Computed values

trigonal GaAl2P2As (P3m1), +1.5% equibiaxial strain in (10-10) | GFN1-xTB (tight binding) | energy relative to the unstrained cell: 3.598 meV/atom | mean in-plane stress, positive in tension: 1.742 GPa
monoclinic HgCd5S3Se3 (Cm), +3% equibiaxial strain in (001) | MACE-MPA-0 (machine-learned potential) | energy relative to the unstrained cell: 8.188 meV/atom | mean in-plane stress, positive in tension: 1.538 GPa
TiSn2S2Se4 (P3m1), +2% uniaxial strain along [11-20], other dimensions held | LDA | energy relative to the unstrained cell: 3.403 meV/atom | uniaxial stress, positive in tension: 2.295 GPa
orthorhombic NiCo2RuSi8 (Pmmm), -0.75% equibiaxial strain in (001) | GFN1-xTB (tight binding) | energy relative to the unstrained cell: 1.041 meV/atom | mean in-plane stress, positive in tension: -1.540 GPa